DFT results

Pt(111)/BaNiO3(10-10) contact / r2SCAN+rVV10 with HSE06 band edges (remark: this method failed a lab check: a barrier's change between two metals on one substrate) / electron barrier 0.912 eV / hole barrier 2.28 eV
InSb(100) on top of LiH(100) / r2SCAN+rVV10 / work of separation 0.391 J/m² / shortest distance across 2.06 Å / interface dipole 1.22 eV
TiN(100) on top of RbAu(110), lattice match 2 / r2SCAN+rVV10 / shortest distance across 2.92 Å / interface dipole 0.254 eV
Ta2Si(211) on top of ZnTe(100) / r2SCAN+rVV10 (remark: this method failed a lab check: work of separation) / work of separation 1.79 J/m²
SiC(110) (F-43m)/SrSe(100) heterostructure, lattice match 2 / r2SCAN+rVV10 with HSE06 band edges / valence offset (film less substrate) 0.500 eV / conduction offset (film less substrate) -0.216 eV
GaSb(110) on top of ZrCoBi(110), lattice match 2 / r2SCAN+rVV10 / work of separation 1.65 J/m² / shortest distance across 2.33 Å / interface dipole 0.621 eV
Zn0.75Cd0.1875Mg0.0625S0.125Se0.875/MgS on GaAs(001) / HSE06 with spin–orbit coupling / electron barrier from the first layer into the second 0.773 eV / hole barrier from the first layer into the second 1.57 eV / computed first layer's gap 2.19 eV / computed second layer's gap 4.53 eV
Hg0.5Zn0.5Se/Zn0.5Cd0.5Se heterojunction, strained to InP (001) / HSE06 with spin–orbit coupling / electron barrier from the first layer into the second 0.619 eV / hole barrier from the first layer into the second 0.287 eV / computed first layer's gap 0.845 eV / computed second layer's gap 1.75 eV
HfH2(101) on top of AlGaN2(100) [wurtzite (11-20)] / r2SCAN+rVV10 / shortest distance across 2.13 Å / interface dipole -0.592 eV
CoSn2(100)/AlN(0001)B contact, lattice match 2 / r2SCAN+rVV10 with HSE06 band edges (remark: this method failed a lab check: a barrier's change between two metals on one substrate) / electron barrier 2.69 eV / hole barrier 2.95 eV
Ag(100) on top of Bi2In4S9(100) / r2SCAN+rVV10 / shortest distance across 2.65 Å / interface dipole -0.573 eV
MgF2(110) on top of InP(110) / r2SCAN+rVV10 / work of separation 0.313 J/m² / shortest distance across 2.37 Å / interface dipole -0.00102 eV
Cd3 F8 K2 [R-3m] / HSE06 hybrid DFT / computed least direct gap 5.82 eV
tetragonal GeO2(101)/In4Te3(100) heterostructure / r2SCAN+rVV10 with HSE06 band edges / valence offset (film less substrate) -3.08 eV / conduction offset (film less substrate) 0.201 eV
monoclinic MoO2(10-1)/BAs(110) contact / r2SCAN+rVV10 with HSE06 band edges (remark: this method failed a lab check: a barrier's change between two metals on one substrate) / electron barrier 1.62 eV / hole barrier 0.130 eV
LaNi2(111) on top of Pt3Te4(0001) / r2SCAN+rVV10 / work of separation 1.85 J/m² / shortest distance across 2.49 Å / contact potential -1.74 eV